Mg<sub>5</sub>SeS<sub>4</sub> (C2/m, monoclinic) | DFT-r2SCAN | electronic permittivity by r2SCAN 5.07
barium indate (Ba<sub>2</sub>In<sub>2</sub>O<sub>5</sub>) (Ima2, orthorhombic) | DFT-r2SCAN | electronic permittivity by r2SCAN 4.15
RbLiHgTe2 (I-4m2) | DFT-r2SCAN | electronic permittivity by r2SCAN 6.73
Al4SbAs3 (P-43m) | DFT-r2SCAN | electronic permittivity by r2SCAN 8.80
CaHg<sub>2</sub>Se<sub>2</sub>S (Cmc2<sub>1</sub>, orthorhombic) | DFT-r2SCAN | electronic permittivity by r2SCAN 6.75
Rb<sub>2</sub>TiTeO<sub>6</sub> (R3, rhombohedral) | DFT-r2SCAN | electronic permittivity by r2SCAN 3.48
Ca<sub>2</sub>TeSe (R3m, rhombohedral) | DFT-r2SCAN | electronic permittivity by r2SCAN 3.86
CaGa<sub>2</sub>Te<sub>4</sub> (Cccm, orthorhombic) | DFT-r2SCAN | electronic permittivity by r2SCAN 8.70
BaSrZrSnO<sub>6</sub> (F-43m, cubic) | DFT-r2SCAN | electronic permittivity by r2SCAN 4.11
LiMg2GaSe4 (I-42m) | DFT-r2SCAN | electronic permittivity by r2SCAN 4.70
CuMg<sub>2</sub>InSe<sub>4</sub> (Cm, monoclinic) | DFT-r2SCAN | electronic permittivity by r2SCAN 7.46
β-iron disilicide | DFT-r2SCAN | electronic permittivity by r2SCAN 20.98 [observed: electronic permittivity = 31.4]
MgCdZn<sub>2</sub>Se<sub>4</sub> (I-4, tetragonal) | DFT-r2SCAN | electronic permittivity by r2SCAN 5.77
BaMg<sub>2</sub>(PO<sub>4</sub>)<sub>2</sub> (R-3, rhombohedral) | DFT-r2SCAN | electronic permittivity by r2SCAN 2.74
Na<sub>3</sub>BeAlSi<sub>2</sub>O<sub>8</sub> (P2<sub>1</sub>2<sub>1</sub>2, orthorhombic) | DFT-r2SCAN | electronic permittivity by r2SCAN 2.39
MgCd<sub>2</sub>Te<sub>3</sub> (Imm2, orthorhombic) | DFT-r2SCAN | electronic permittivity by r2SCAN 6.46
BaSr<sub>2</sub>O<sub>3</sub> (P-3m1, trigonal) | DFT-r2SCAN | electronic permittivity by r2SCAN 3.68
GaGeBr (Cmcm, orthorhombic) | DFT-r2SCAN | electronic permittivity by r2SCAN 8.49
silver gallium telluride (AgGaTe<sub>2</sub>) (I-42d, tetragonal) | DFT-r2SCAN | electronic permittivity by r2SCAN 9.91 [observed: electronic permittivity = 11 (along c, 300 K)]
RbAgO (I4/mmm) | DFT-r2SCAN | electronic permittivity by r2SCAN 3.55
ErSc(BO<sub>3</sub>)<sub>2</sub> (R-3, rhombohedral) | DFT-r2SCAN | electronic permittivity by r2SCAN 3.39
ScTa3O9 (P21/m) | DFT-r2SCAN | electronic permittivity by r2SCAN 5.14
BiInSe (Pnma) | DFT-r2SCAN | electronic permittivity by r2SCAN 12.61
Rb<sub>2</sub>Pd<sub>3</sub>S<sub>4</sub> (Fmmm, orthorhombic) | DFT-r2SCAN | electronic permittivity by r2SCAN 6.14